## HfN (hafnium(III) nitride) (space group Fm-3m), in shear on (110) along [1-10], other stresses relaxed
r²SCAN results
τ_true(γ = 1.4%): 3.68 GPa
τ_true(γ = 3.5%): 8.88 GPa
τ_true(γ = 7%): 16.7 GPa

## PtAl2 (platinum dialuminide) (space group Fm-3m), fluorite-type structure, in shear on (110) along [1-10], other stresses relaxed
RPBE results
τ_true(γ = 1.4%): 0.42 GPa
τ_true(γ = 3.5%): 1.04 GPa
τ_true(γ = 7%): 2.09 GPa
τ_true(γ = 10.5%): 3.22 GPa

## TaN (tantalum(III) nitride) (space group P-62m), ε-phase structure, in shear on (01-10) along [2-1-10], other stresses relaxed
GGA-PBEsol results
τ_true(γ = 1.4%): 2.33 GPa
τ_true(γ = 3.5%): 5.81 GPa
τ_true(γ = 7%): 11.5 GPa
τ_true(γ = 10.5%): 16.9 GPa
τ_true(γ = 14%): 21.9 GPa
τ_true(γ = 17.5%): 26.6 GPa

## Ga2O3 (space group R-3c), corundum-type structure, in shear on (0001) along [2-1-10], other stresses relaxed
GGA-PBEsol results
τ_true(γ = 15.8%): 9.43 GPa
τ_true(γ = 16.6%): 9.19 GPa
τ_true(γ = 17.5%): 4.74 GPa

## TiAl3 (titanium trialuminide) (space group I4/mmm), D022 structure, in shear on (001) along [110], other stresses relaxed
GGA-PBEsol results
τ_true(γ = 1.4%): 1.38 GPa
τ_true(γ = 3.5%): 3.43 GPa
τ_true(γ = 7%): 6.75 GPa
τ_true(γ = 10.5%): 9.69 GPa
τ_true(γ = 14%): 12.1 GPa
τ_true(γ = 17.5%): 14.1 GPa

## Mo3Al (space group Pm-3n), Cr3Si-type structure, in shear on (001) along [110], other stresses relaxed
GGA-PBEsol results
τ_true(γ = 21%): 19.5 GPa
τ_true(γ = 24.5%): 21.3 GPa
τ_true(γ = 28%): 22.3 GPa
τ_true(γ = 31.5%): 22.6 GPa
τ_true(γ = 35%): 21.9 GPa

## MoS2 (moly disulfide) (space group P63/mmc), 2H polytype, in shear on (0001) along [2-1-10], other stresses relaxed
optB88-vdW results
τ_true(γ = 8.8%): 0.51 GPa
τ_true(γ = 10.5%): 0.41 GPa

## AlSb (aluminium antimonide) (space group F-43m), in shear on (111) along [1-10], other stresses relaxed
r²SCAN results
τ_true(γ = 21%): 4.57 GPa
τ_true(γ = 24.5%): 4.92 GPa
τ_true(γ = 28%): 5.09 GPa
τ_true(γ = 31.5%): 5.16 GPa
τ_true(γ = 35%): 5.00 GPa

## SiC (carborundum) (space group P63mc), 6H polytype, in shear on (0001) along [1-100], other stresses relaxed
GGA-PBEsol results
τ_true(γ = 21%): 26.3 GPa
τ_true(γ = 24.5%): 27.4 GPa
τ_true(γ = 25.4%): 27.3 GPa

## AuSn (space group P63/mmc), NiAs-type structure, in shear on (0001) along [2-1-10], other stresses relaxed
GGA-PBEsol results
remark: past the first instability in r2SCAN
τ_true(γ = 17.5%): 4.30 GPa
τ_true(γ = 21%): 4.75 GPa
τ_true(γ = 22.8%): 4.87 GPa
τ_true(γ = 24.5%): 4.84 GPa
τ_true(γ = 28%): 2.07 GPa

## Ru (elemental ruthenium) (space group Fm-3m), in shear on (111) along [-1-12], other stresses relaxed
RPBE results
remark: past the first instability in r2SCAN
τ_true(γ = 10.5%): 15.9 GPa
τ_true(γ = 14%): 20.9 GPa
τ_true(γ = 17.5%): 25.1 GPa
τ_true(γ = 21%): 28.2 GPa
τ_true(γ = 24.5%): 29.4 GPa
τ_true(γ = 26.2%): 29.0 GPa

## Nb (columbium) (space group Im-3m), in shear on (112) along [11-1], other stresses relaxed
GGA-PBEsol results
remark: past the first instability in r2SCAN
τ_true(γ = 31.5%): 13.4 GPa
τ_true(γ = 35%): 14.3 GPa
τ_true(γ = 38.5%): 14.9 GPa
τ_true(γ = 42%): 15.1 GPa
τ_true(γ = 45.5%): 14.6 GPa

## ZnS (space group F-43m), in shear on (111) along [11-2], other stresses relaxed
GGA-PBEsol results
τ_true(γ = 42%): 5.21 GPa
τ_true(γ = 45.5%): 5.39 GPa
τ_true(γ = 49%): 5.47 GPa
τ_true(γ = 50.9%): 5.50 GPa
τ_true(γ = 52.5%): 5.49 GPa
τ_true(γ = 54.2%): 5.40 GPa

## NiAl (nickel monoaluminide) (space group Pm-3m), in shear on (112) along [11-1], other stresses relaxed
GGA-PBEsol results
remark: past the first instability in r2SCAN
τ_true(γ = 35%): 15.6 GPa

## Co (cobalt metal) (space group P63/mmc), in shear on (11-22) along [-1-123], other stresses relaxed
r²SCAN results
τ_true(γ = 1.4%): 1.44 GPa
τ_true(γ = 3.5%): 3.67 GPa
τ_true(γ = 7%): 6.45 GPa
τ_true(γ = 8.8%): 7.10 GPa
τ_true(γ = 10.5%): 6.88 GPa
τ_true(γ = 14%): 5.94 GPa